DFT results

crystal; system; functional; remark; result
orthorhombic SrNbO3(010) on top of tetragonal Ga2Te5(121); -; r²SCAN+rVV10 with HSE06 band edges; this method failed a lab check: a barrier's change between two metals on one substrate; "electron barrier 0.12 eV; hole barrier 1.38 eV"
TiO2(112) (I41/amd) with a L12 NbIr3(100) overlayer; -; r²SCAN+rVV10; -; "shortest distance across 1.90 Å; interface dipole -0.93 eV"
hexagonal Zr(10-10) on top of tetragonal Ga2Te5(100); -; r²SCAN+rVV10 with HSE06 band edges; this method failed a lab check: a barrier's change between two metals on one substrate; "electron barrier 1.16 eV; hole barrier 0.34 eV"
Fm-3m Th(111) on P-3m1 La2O2S(0001); -; r²SCAN+rVV10; -; "shortest distance across 2.38 Å; interface dipole 1.59 eV"
Hg0.0625Cd0.0625Mg0.875S/ZnSe on ZnSe(001); -; HSE06 + spin-orbit coupling; -; "electron barrier from the first layer into the second -0.068 eV; hole barrier from the first layer into the second -1.280 eV; calculated first layer's gap 3.671 eV; calculated second layer's gap 2.323 eV"
P63/mmc Ti(10-10) on P213 RuSi(100); -; r²SCAN+rVV10; -; "shortest distance across 2.35 Å; interface dipole -0.78 eV"
junction between AlN and Ga0.25Al0.75N, pseudomorphic on AlN(0001); -; HSE06 + spin-orbit coupling; this method failed a lab check: barrier for holes; hole barrier from the first layer into the second -0.127 eV
mullite-type Bi2Al4O9(010)/orthorhombic Sb2Se3(100); -; r²SCAN+rVV10 with HSE06 band edges; -; "valence offset (film less substrate) -1.30 eV; conduction offset (film less substrate) 1.22 eV"
Pnma Ru4Si3(010) on Pm-3m YAg(111); -; r²SCAN+rVV10; -; "work of separation 2.87 J/m²; shortest distance across 2.54 Å; contact potential 2.22 eV"
Rh(111) on C(111) (diamond structure); -; r²SCAN+rVV10 with HSE06 band edges; -; electron barrier 4.00 eV
orthorhombic MoO3(100) with a hexagonal NbAu2(11-20) overlayer; -; r²SCAN+rVV10; this method failed a lab check: work of separation; work of separation 1.41 J/m²
YSe/BAs(001); -; r²SCAN with HSE06 band edges; this method failed its lab check; "electron barrier 1.62 eV; hole barrier 0.14 eV"
Y2O3/Ge; -; dielectric-dependent PBE0; "a learned potential made the glass; this method failed its lab check"; calculated insulator gap 5.463 eV
Li_i at the Si0.5Ge0.5/Si(111) heterointerface; 0.65×10¹⁴ per cm²; DFT-r2SCAN; the alloy is an ordered stand-in; "segregation energy (from the interior of Si) -0.04 eV; segregation energy (from the interior of Si0.5Ge0.5) 0.02 eV"
Pt(111) contact to 1L-SnS2; -; r²SCAN+rVV10; -; "unrelaxed work of separation 1.617 J/m²; spacing 2.059 Å; work function of the contact 5.861 eV; change of vacuum level on adding the sheet -0.665 eV"
C49-TiSi2 on Si(001), with segregated C; -; r²SCAN with HSE06 band edges; this method failed its lab check; "electron barrier 0.54 eV; hole barrier 0.58 eV"